formula & space group & case & functional & remark & isotropic hyperfine parameter a for ¹¹B [MHz] & dipolar hyperfine coupling T of ¹¹B (A∥ = a_iso + 2T) [MHz] \\
\hline
h-BN & P6₃/mmc & O_{N}, at the measured lattice, charge 0, spin 1/2, about Cs symmetry, nucleus: B with 2 N at 1.47 Å and 1 O at 1.61 Å, with the most spin & HSE06 & in a test radical the isotropic part was over 25% off the all-electron value & 343 & 36.1 \\